Simulation summary

DFT (r2SCAN) run on Mn2Co4SiAs (I41/amd, no. 141) finished: mean atomic volume = 11.3 A^3/atom
DFT (r2SCAN) run on Y6B (R-3, no. 148) finished: mean atomic volume = 31.0 A^3/atom
DFT (r2SCAN) run on NaAg2Cu2Fe5Se10 (P222, no. 16) finished: mean atomic volume = 25.7 A^3/atom
DFT (r2SCAN) run on GaNbO3 (Cm, no. 8) finished: mean atomic volume = 13.2 A^3/atom
DFT (r2SCAN) run on FeIrO3 (P63/mmc) finished: mean atomic volume = 10.9 A^3/atom
DFT (r2SCAN) run on CrFe3Al8 (P42/mnm) finished: mean atomic volume = 13.1 A^3/atom
DFT (r2SCAN) run on SrCrSnAs2 (Cmcm, no. 63) finished: mean atomic volume = 25.4 A^3/atom
DFT (r2SCAN) run on Ti4Fe8Sn3Sb (Pm-3m, no. 221) finished: mean atomic volume = 14.3 A^3/atom
r2SCAN+rVV10 run on Sc2Sn3N4 (R3m, no. 160) finished: mean atomic volume = 15.1 A^3/atom
r2SCAN+rVV10 run on AuZn2Bi (P63/mmc) finished: mean atomic volume = 21.7 A^3/atom
DFT (r2SCAN) run on Nb2Cr4C3 (C2/m, no. 12) finished: mean atomic volume = 12.3 A^3/atom
DFT (r2SCAN) run on CrThN2 (P4/mmm, no. 123) finished: mean atomic volume = 13.2 A^3/atom
DFT (r2SCAN) run on Mg3Cd2O5 (R-3m) finished: mean atomic volume = 10.7 A^3/atom
DFT (r2SCAN) run on Mn3N (P-4m2, no. 115) finished: mean atomic volume = 15.2 A^3/atom
DFT (r2SCAN) run on HgNb2O6 (Pbcn, no. 60) finished: mean atomic volume = 12.8 A^3/atom
r2SCAN+rVV10 run on SrBiNbO5 (Pnma, no. 62) finished: mean atomic volume = 13.8 A^3/atom
r2SCAN+rVV10 run on MgZnBeS3 (Cc, no. 9) finished: mean atomic volume = 18.5 A^3/atom
SCAN run on SiI2F2 (Fmm2, no. 42) finished: mean atomic volume = 31.9 A^3/atom
DFT (r2SCAN) run on V4Rh (Cmcm, no. 63), spin polarization neglected finished: mean atomic volume = 13.2 A^3/atom
DFT (r2SCAN) run on La4Zn5P (P-3m1, no. 164) finished: mean atomic volume = 23.6 A^3/atom
r2SCAN+rVV10 run on AlSi5B23 (P1, no. 1) finished: mean atomic volume = 9.8 A^3/atom
r2SCAN+rVV10 run on Ga2SnO3 (P21, no. 4) finished: mean atomic volume = 13.3 A^3/atom
r2SCAN+rVV10 run on Ag3GaI4 (Pmna, no. 53) finished: mean atomic volume = 34.0 A^3/atom
r2SCAN+U run on MnTaO4 (I41md, no. 109) finished: mean atomic volume = 11.2 A^3/atom